Calculated properties

Rb₅AgO₂Te (P4/mmm) was studied in MACE-MPA-0 (machine-learned potential), where its bulk modulus B_0 equals 20 GPa.
K₂BeGeTe₄ (I4̄) (+1% biaxial strain in the (001) plane) was studied in DD-r2SCANH, where its calculated E_g equals 1.8 eV.
ZrCrAu₈ (P4/m) (on the lattice of ZrTiAu8) was studied in DFT-PBEsol, where its electronic density of states near the Fermi level (within about 0.2 eV) equals 0.390 states/eV per atom and its maximum site-projected spin moment equals 3.501 μB.
Within DFT-r2SCAN, Ta3Mo5 (P4mm) is found to have a formation energy per atom of -0.1 eV atom⁻¹.
Within DFT-r2SCAN, LiScCuAl (F4̄3m) is found to have a volume per atom of 15 Å^3/atom.
Within DFT-PBEsol, Hf₃TiCN₃ (Pm3̄m) (remark: without LO-TO splitting) is found to have an ω_max(Γ) of 612 cm-1.
Within MACE-MPA-0 (machine-learned potential), LaPdGa (P6̄m2) is found to have an elastic constant C44 of 25.36 GPa, a polycrystalline Poisson's ratio ν (Hill average) of 0.398, a longitudinal sound velocity v_l (polycrystalline) of 3.374 km s⁻¹, a v_t (polycrystal) of 1.391 km s⁻¹ and a Debye temperature from elastic constants of 164.3 K.
Within DFT-r2SCAN, Sr2PdCu (R3m) is found to have an a of 4.373 Å, a c-axis lattice parameter of 23.42 Å, a crystallographic density D_x of 4.435 g/cc and an average nearest-neighbor distance ⟨d_NN⟩ of 2.858 Å.
WC-type molybdenum mononitride (P6̄m2) (+0.75% shear strain between [1-100] and [11-20]) was studied in DFT-r2SCAN, where its average nearest-neighbor distance ⟨d_NN⟩ equals 2.175 Å, its minimum first-shell distance around N equals 2.175 Å and its longest N bond length in the first coordination shell equals 2.182 Å.
Within PET-OMAD-S (machine-learned potential), PdAlSn (F4̄3m) is found to have a longitudinal sound velocity v_l (polycrystalline) of 4.413 km s⁻¹, a v_t (polycrystal) of 2.124 km s⁻¹ and a Debye temperature from elastic constants of 264.9 K.
Within PET-OMat-S+D3(BJ) (machine-learned potential), Rb₂PdH₆ (Fm3̄m) is found to have a bulk modulus B_0 of 16 GPa.
Mg5CdS2Se2Te2 (P1) was studied in r2SCANh, where its volume per atom equals 27 Å^3/atom.
Within DFT-r2SCAN, Hf₄Au₄InGa₃ (P4̄3m) (at 3 GPa) is found to have a volume per atom of 20 Å^3/atom.
Within B3PW91, CdHg2In3Sb3O3 (Cm) is found to have a calculated smallest direct gap of 1.165 eV.
Within r2SCAN+SOC, Rb₄ZnSb₂ (R3̄m) is found to have a hole effective mass (harmonic mean over directions) of 2.119 m₀.
Cd₄BeSeTe₄ (I4̄m2) was studied in DFT-HSE06, where its formation energy per atom equals -0.6 eV atom⁻¹.
AlB₃PAs₃ (Pm) was studied in DFT-PBEsol, where its v_t (polycrystal) equals 4.337 km s⁻¹ and its Debye temperature from elastic constants equals 577.1 K.
Within DFT (LDA), Ge₆SSe₄Te (P3m1) is found to have a calculated E_g of 0.3 eV.
Within optB88-vdW, Y2GaTe (R-3m) (on the lattice of La2GaTe) is found to have an electronic density of states near the Fermi level (within about 0.2 eV) of 0.579 states/eV per atom and an average band velocity magnitude at E_F of 3.944 10⁵ m/s.
Within DFT-PBEsol, Mg₂Pb₂SnS₅ (R3m) (remark: without LO-TO splitting) is found to have an ω_max(Γ) of 315 cm-1.
Within PET-OMAD-S (machine-learned potential), alpha-silver aluminate is found to have a Hill-averaged shear modulus G_H of 63.15 GPa, a Young's modulus (Voigt–Reuss–Hill average) of 168.0 GPa and a polycrystalline Poisson's ratio ν (Hill average) of 0.330.
Within MACE-MPA-0 (machine-learned potential), RbMoSO₆ (P312) (remark: without LO-TO splitting) is found to have an ω_max(Γ) of 722 cm-1.
Within DFT-PBEsol, Sr₂TeF₂ (I4/mmm) (remark: without LO-TO splitting) is found to have an ω_max(Γ) of 287 cm-1.
Within DFT-HSE06, titanium orthosilicate (P2/c) (on the lattice of SnSiO4) is found to have a calculated smallest direct gap of 3.912 eV.